## Al4CaSr (F-43m, No. 216), (111) facet
r2SCAN results
surface energy: 0.89 J/m²

## LiAg5Cd4 (P-1), (201) surface
r2SCAN results
surface energy: 0.76 J/m²

## Au5GaMg (P4/mmm, No. 123), (113) facet
r2SCAN results
surface energy: 0.85 J/m²

## AsMnS3 (C2/m, No. 12), (13-1) facet
r²SCAN+rVV10 results
surface energy: 0.56 J/m²

## Ge2Hf3 (P4/mbm, No. 127), (210) facet
PBEsol results
surface energy: 2.21 J/m²

## Al15Ge4Ni3 (Im-3m, No. 229), (211) facet, spin-unpolarized
r2SCAN results
surface energy: 1.26 J/m²

## Al47RhSc16 (I4/mmm, No. 139), (110) facet
r2SCAN results
surface energy: 1.47 J/m²

## InScSe2 (R-3m, No. 166), (0001) facet
r2SCAN results
surface energy: 0.09 J/m²

## Ge2TaTh (Pnma, No. 62), (101) facet
r²SCAN+rVV10 results
surface energy: 1.49 J/m²

## CaF6Zn2 (P-31m, No. 162), (11-22) facet
r2SCAN results
surface energy: 0.64 J/m²

## LaPd2Cu (Pnma), (211) surface
r2SCAN results
surface energy: 1.23 J/m²

## CuHg2InS4 (Pmn21, No. 31), (110) facet
r²SCAN+rVV10 results
surface energy: 0.36 J/m²